Simulation summary

[DFT (r2SCAN)] Sr2NbO4 in I4/mmm: bulk modulus B_0 = 141 GPa
[DFT (r2SCAN)] GdCoB4 in Pbam: bulk modulus B_0 = 198 GPa
[r2SCAN+rVV10] defect chalcopyrite CdAl2Te4: bulk modulus B_0 = 33 GPa
[DFT (r2SCAN)] CuZn3 in Pmm2: bulk modulus B_0 = 115 GPa